First-principles data

bare wurtzite ZnO(101̄0) surface, Cl atom (in BCl2; bonded to B, and to Zn of the surface) of reacted BCl3 (split into BCl2 (on O and Zn) and Cl (on Zn)), coverage 0.75 per nm² | r²SCAN ΔSCF on r²SCAN+rVV10 geometries (remark: not checked against measurements; other products may be lower) | core-level Cl 2p3/2 binding-energy shift (relative to Cl bonded to B in gaseous BCl3): -0.87 eV | initial-state part of the Cl 2p3/2 shift (relative to Cl bonded to B in gaseous BCl3): 0.68 eV | final-state (screening) part of the Cl 2p3/2 shift (relative to Cl bonded to B in gaseous BCl3): -1.55 eV
bare (001) surface of monoclinic HfO₂, Cl atom (bonded to Al, and to 2 Hf of the surface; Cl-Al 2.26 Å, Cl-surface Hf 2.63 to 3.06 Å) of intact adsorbed AlCl3, coverage 0.95 per nm² | PBEsol ΔSCF on r²SCAN+rVV10 geometries (remark: not checked against measurements; the surface is metastable, as it has a lower form; at best metastable, as a reacted form is lower) | core-level Cl 2p3/2 binding-energy shift (relative to Cl bonded to Al in gaseous AlCl3): -1.93 eV
bare Cu2O(111), Cl atom (in C3H7Cl2Si; bonded to Si, and to Cu of the surface) of reacted Si(nPr)Cl3 (split into C3H7Cl2Si (on Cu and O) and Cl (on Cu)), coverage 0.81 per nm² | r²SCAN ΔSCF on r²SCAN+rVV10 geometries (remark: not checked against measurements; another termination may be more stable; the surface is metastable, as it has a lower form; includes a rearrangement of the slab; other products may be lower) | core-level Cl 2p3/2 binding-energy shift (relative to Cl bonded to Si in gaseous Si(nPr)Cl3): -0.54 eV | initial-state part of the Cl 2p3/2 shift (relative to Cl bonded to Si in gaseous Si(nPr)Cl3): 1.43 eV | final-state (screening) part of the Cl 2p3/2 shift (relative to Cl bonded to Si in gaseous Si(nPr)Cl3): -1.97 eV
α-quartz SiO₂(0001) with a geminal silanol density of 9.7 nm⁻², Cl atom (bonded to Ta; Cl-Ta 2.26 Å) of intact adsorbed TaCl5, coverage 0.70 per nm² | HSE06 ΔSCF on r²SCAN+rVV10 geometries (remark: not checked against measurements) | core-level Cl 2p3/2 binding-energy shift (relative to Cl bonded to Ta in gaseous TaCl5, a mean over 5 such atoms): -0.66 eV
clean (101̄0) surface of AlN, Cl atom (bonded to N of the surface) of reacted Cl2 (split into Cl (on Al) and Cl (on N)), coverage 1.08 per nm² | PBEsol ΔSCF on r²SCAN+rVV10 geometries (remark: not checked against measurements; other products may be lower; less sure, as electrons probably drifted into a level that the hole pulls down) | core-level Cl 2p3/2 binding-energy shift (relative to Cl bonded to Cl in gaseous Cl2): -2.38 eV
hydroxylated bixbyite In₂O₃(111) substrate with 3.4 × 10¹⁴ bridging OH groups/cm², Cl atom (in AlCl2; bonded to Al; accepting an H bond from O) of the adsorbed product of the step O-H* + AlCl3 → O-AlCl2* + HCl, coverage 0.56 per nm² | HSE06 ΔSCF on r²SCAN+rVV10 geometries (remark: not checked against measurements; the product may have lower forms) | core-level Cl 2p3/2 binding-energy shift (relative to Cl bonded to Al in gaseous AlCl3): -2.79 eV
hydroxylated β-Ga2O3(010), with 5.8 terminal OH and 5.8 bridging OH per nm², Cl atom (bonded to Ga of the surface; accepting 3 H bonds from O) of reacted SiMe3Cl (split into C3H9Si (on O) and Cl (on Ga)), coverage 0.73 per nm² | r²SCAN ΔSCF on r²SCAN+rVV10 geometries (remark: not checked against measurements; other products may be lower) | core-level Cl 2p3/2 binding-energy shift (relative to Cl bonded to Si in gaseous SiMe3Cl): -1.91 eV | initial-state part of the Cl 2p3/2 shift (relative to Cl bonded to Si in gaseous SiMe3Cl): -0.39 eV | final-state (screening) part of the Cl 2p3/2 shift (relative to Cl bonded to Si in gaseous SiMe3Cl): -1.52 eV
distorted cubic TaN(100) without adsorbates, Cl atom (bonded to Mo, and to Ta of the surface; Cl-Mo 2.42 Å, Cl-surface Ta 2.40 Å) of intact adsorbed MoOCl4, coverage 0.65 per nm² | PBEsol ΔSCF on r²SCAN+rVV10 geometries (remark: not checked against measurements; the thin slab distorts; the surface is metastable, as it has a lower form; partly dissociated, with a bond stretched by over 18%; the slab is probably too thin, so it may be 0.4 eV off; at best metastable, as a reacted form is lower) | core-level Cl 2p3/2 binding-energy shift (relative to Cl bonded to Mo in gaseous MoOCl4, after adding the adsorbate-free surface's work function): -2.95 eV